orthorhombic CsH₂AsO₄ by r2SCAN -> strongest infrared line 2529 cm-1, strongest infrared line's intensity 4247 km/mol, total infrared intensity 11285 km/mol, highest polar longitudinal frequency 2663 cm-1
Ca₄Bi₆O₁₃ in Amm2, No. 38 by r2SCAN -> strongest infrared line 354 cm-1, strongest infrared line's intensity 2275 km/mol, total infrared intensity 19551 km/mol, highest polar longitudinal frequency 714 cm-1
Ti₂VO₃(PO₄) in P1, No. 1 by r²SCAN+U and HSE06 -> strongest infrared line 627 cm-1, strongest infrared line's intensity 1523 km/mol, total infrared intensity 12105 km/mol, highest polar longitudinal frequency 1178 cm-1
SrCa₃O₄ in Pm3̄m, No. 221 by r2SCAN -> strongest infrared line 220 cm-1, strongest infrared line's intensity 4203 km/mol, total infrared intensity 5436 km/mol, highest polar longitudinal frequency 545 cm-1
scheelite-type ScVO₄ in I4₁/a, No. 88 by r2SCAN -> strongest infrared line 717 cm-1, strongest infrared line's intensity 3477 km/mol, total infrared intensity 8143 km/mol, highest polar longitudinal frequency 914 cm-1
SrFe2OS2 in Pmmn by r²SCAN and HSE06 -> strongest infrared line 587 cm-1, strongest infrared line's intensity 1302 km/mol, total infrared intensity 3041 km/mol, highest polar longitudinal frequency 688 cm-1
thiogallate-type CdAl₂Se₄ by r²SCAN+rVV10 and r²SCAN -> strongest infrared line 337 cm-1, strongest infrared line's intensity 614 km/mol, total infrared intensity 2036 km/mol, highest polar longitudinal frequency 400 cm-1
Li2CuW2O8 in P-1 by r²SCAN and HSE06 -> strongest infrared line 555 cm-1, strongest infrared line's intensity 3174 km/mol, total infrared intensity 12069 km/mol, highest polar longitudinal frequency 956 cm-1
Sr₃BN₃ in P4/mmm, No. 123 by r2SCAN -> strongest infrared line 1697 cm-1, strongest infrared line's intensity 2228 km/mol, total infrared intensity 6749 km/mol, highest polar longitudinal frequency 1738 cm-1
hexagonal YInO₃ in P6₃cm, No. 185 by r2SCAN -> strongest infrared line 286 cm-1, strongest infrared line's intensity 1667 km/mol, total infrared intensity 3574 km/mol, highest polar longitudinal frequency 650 cm-1
Nd₂NCl₃ in Pbcn, No. 60 by r2SCAN -> strongest infrared line 410 cm-1, strongest infrared line's intensity 1554 km/mol, total infrared intensity 3637 km/mol, highest polar longitudinal frequency 569 cm-1
Ca7GeN6 in Pbcn by r2SCAN -> strongest infrared line 361 cm-1, strongest infrared line's intensity 1204 km/mol, total infrared intensity 14213 km/mol, highest polar longitudinal frequency 715 cm-1
Ba₂Nd₂Fe₄O₁₁ in Cmmm, No. 65 by r²SCAN+U and HSE06 -> strongest infrared line 305 cm-1, strongest infrared line's intensity 2673 km/mol, total infrared intensity 18813 km/mol, highest polar longitudinal frequency 736 cm-1
hexagonal BaBr2 in P-62m by r²SCAN+rVV10 and r²SCAN -> strongest infrared line 126 cm-1, strongest infrared line's intensity 66.5 km/mol, total infrared intensity 285 km/mol, highest polar longitudinal frequency 164 cm-1
HfSi₂O₆ in C2/c, No. 15 by r2SCAN -> strongest infrared line 819 cm-1, strongest infrared line's intensity 1762 km/mol, total infrared intensity 8442 km/mol, highest polar longitudinal frequency 1195 cm-1
AgZnNiF6 in C2/c by r²SCAN+U and HSE06 -> strongest infrared line 402 cm-1, strongest infrared line's intensity 495 km/mol, total infrared intensity 2071 km/mol, highest polar longitudinal frequency 513 cm-1
Zn2SeS in P-4m2 by r2SCAN -> strongest infrared line 280 cm-1, strongest infrared line's intensity 337 km/mol, total infrared intensity 921 km/mol, highest polar longitudinal frequency 321 cm-1
defect zincblende Si₃P₄ by r2SCAN -> strongest infrared line 516 cm-1, strongest infrared line's intensity 1370 km/mol, total infrared intensity 2243 km/mol, highest polar longitudinal frequency 532 cm-1
HgZnSe2 in P-4m2 by r²SCAN+rVV10 and r²SCAN -> strongest infrared line 151 cm-1, strongest infrared line's intensity 323 km/mol, total infrared intensity 772 km/mol, highest polar longitudinal frequency 223 cm-1
TaNbV₂O₆ in R3, No. 146 by r²SCAN+U and HSE06 -> strongest infrared line 461 cm-1, strongest infrared line's intensity 2189 km/mol, total infrared intensity 9780 km/mol, highest polar longitudinal frequency 677 cm-1
Dy₃CuSnS₇ in P6₃, No. 173 by r2SCAN -> strongest infrared line 203 cm-1, strongest infrared line's intensity 1107 km/mol, total infrared intensity 4552 km/mol, highest polar longitudinal frequency 398 cm-1
NbSeO₅ in P1, No. 1 by r²SCAN+rVV10 and r²SCAN -> strongest infrared line 533 cm-1, strongest infrared line's intensity 2090 km/mol, total infrared intensity 9251 km/mol, highest polar longitudinal frequency 1001 cm-1
Zn₃GaB₆PO₁₂ in R3m, No. 160 by r2SCAN -> strongest infrared line 920 cm-1, strongest infrared line's intensity 4328 km/mol, total infrared intensity 21325 km/mol, highest polar longitudinal frequency 1171 cm-1
Na₂SO₄-III by r2SCAN -> strongest infrared line 1137 cm-1, strongest infrared line's intensity 740 km/mol, total infrared intensity 2866 km/mol, highest polar longitudinal frequency 1224 cm-1
CuAu-I ordered InGaAs₂ by r²SCAN+rVV10 and r²SCAN -> strongest infrared line 243 cm-1, strongest infrared line's intensity 437 km/mol, total infrared intensity 832 km/mol, highest polar longitudinal frequency 265 cm-1 [observed: Ga0.5In0.5As (alloy, F-43m): zone-centre LO phonon = 28.9 meV (film, 300 K, InAs-like mode, infrared reflection)]
Cu2Sc2Ge4O13 in P21/m by r²SCAN and HSE06 -> strongest infrared line 477 cm-1, strongest infrared line's intensity 2521 km/mol, total infrared intensity 14666 km/mol, highest polar longitudinal frequency 1020 cm-1
La₃NiAlS₇ in P6₃, No. 173 by r²SCAN and HSE06 -> strongest infrared line 261 cm-1, strongest infrared line's intensity 1011 km/mol, total infrared intensity 5895 km/mol, highest polar longitudinal frequency 493 cm-1
AgPtF₆ in P1̄, No. 2 by r²SCAN and HSE06 -> strongest infrared line 563 cm-1, strongest infrared line's intensity 461 km/mol, total infrared intensity 1779 km/mol, highest polar longitudinal frequency 643 cm-1
LaBiO₂S in P3m1, No. 156 by r2SCAN -> strongest infrared line 165 cm-1, strongest infrared line's intensity 1542 km/mol, total infrared intensity 5251 km/mol, highest polar longitudinal frequency 506 cm-1
Mg₂O(SO₄) in C2/m, No. 12 by r2SCAN -> strongest infrared line 1230 cm-1, strongest infrared line's intensity 896 km/mol, total infrared intensity 4773 km/mol, highest polar longitudinal frequency 1313 cm-1
MgZnS₂ in Pna2₁, No. 33 by r2SCAN -> strongest infrared line 294 cm-1, strongest infrared line's intensity 277 km/mol, total infrared intensity 1326 km/mol, highest polar longitudinal frequency 406 cm-1
Ca₂TiTaO₆ in P2₁/m, No. 11 by r²SCAN+U and HSE06 -> strongest infrared line 226 cm-1, strongest infrared line's intensity 1660 km/mol, total infrared intensity 12192 km/mol, highest polar longitudinal frequency 785 cm-1